{"compound": "K8Ni2Se2Cl7", "space_group": "#139", "method": "GGA-PBE", "formation energy from the elements [eV/atom]": -1.5}
{"compound": "Rb3VSe4", "space_group": "#62", "method": "r2SCAN+rVV10", "formation energy from the elements [eV/atom]": -1.3}
{"compound": "YCo2B2", "space_group": "#70", "method": "r²SCAN", "formation energy from the elements [eV/atom]": -0.5}
{"compound": "ScCoAl5", "space_group": "#123", "method": "r²SCAN", "formation energy from the elements [eV/atom]": -0.5}